First-principles data

gas-phase reaction WCl5(OEt) → WCl5 + OEt
functional: a collision-limit estimate on ωB97M-V//PBE0-D3(BJ)
remark: not checked against measurements; unsure, as CCSD(T) disagrees; spin-orbit coupling is treated only roughly
log10 k$_∞$ (s⁻¹), upper bound, 200 °C: -7.3
log10 k$_∞$ (s⁻¹), upper bound, 300 °C: -2.6
log10 k$_∞$ (s⁻¹), upper bound, 400 °C: 0.8